First-principles data

* MoCpN adsorbed on Mo(110): rev-vdW-DF2 Mo-N bond length within the adsorbate 2.06 Å